Simulation summary

crystal & space group & case & functional & scalar surface stress ½ Tr f (positive if tensile) [N/m] \\
\hline
TaGa2 (110) & Cmcm, No. 63 & Ga-terminated, with Ga and Ta beneath & DFT (r2SCAN) & 3.6 \\